DFT results

low-density a-InGaZnO₄ model with ρ = 5.53 g·cm⁻³, O atom (bonded to 2 In and 1 Ga; 3.90 Å from the defect) at interstitial H (charge -1; as H on metal; nearest metals Zn at 1.7 Å, In at 1.9 Å, Zn at 3.0 Å, Ga at 3.3 Å and Ga at 3.5 Å) by r²SCAN (remark: not checked against measurements; a learned potential made the glass; usually not the lowest form at this charge; without the cell's charged background, about 0.2 eV higher per unit of positive charge; with the core hole its sign may differ) -> initial-state oxygen 1s core-electron binding energy minus its mean value in the film without defects -0.10 eV, initial-state O 1s core-level shift (CLS) from the same atom's binding energy in the pristine structure -0.07 eV